At the ωB97M-V//PBE0-D3(BJ) in PySCF level, the gas-phase reaction Ti(OMe)4(NH3) → Ti(OMe)4 + NH3 (remark: not checked against measurements) shows a bond dissociation enthalpy at 298 K of 44.0 kJ/mol.
At the ωB97M-V//ωB97X-D3(BJ) level, the gas-phase dissociative ionization e⁻ + Rh(Me-amd)(C2H4) → Rh(Me-amd)⁺ + C2H4 + 2 e⁻ (Me-amd: N,N'-dimethylacetamidinato) (remark: not checked against measurements) shows a thermochemical threshold energy at 0 K of 8.15 eV.